Calculated properties

crystal, symmetry, case, theory, l = 1 component of the spin population in the atom's PAW sphere [electrons]
α-quartz SiO2, P3221, "N on O's site next to interstitial Li, charge +1, spin 1/2, about C1 symmetry, nucleus: O with 2 Si at 1.61 to 1.62 Å, 2.65 Å from the atom with the most spin", HSE06, 0.019